| compound | symmetry | method | result |
|---|---|---|---|
| Pd2 Ru1 Y8 | C2/m, No. 12 | r²SCAN | magnetization M 0.0 μB/atom |
| C7H5ClO2Ru | P21/c, No. 14 | r²SCAN+rVV10 | mean Bader atomic volume of ruthenium 15.2 Å^3; mean Bader atomic volume of hydrogen 5.8 Å^3; mean Bader atomic volume of carbon 10.7 Å^3; mean Bader atomic volume of oxygen 19.3 Å^3; mean Bader atomic volume of chlorine 33.0 Å^3 |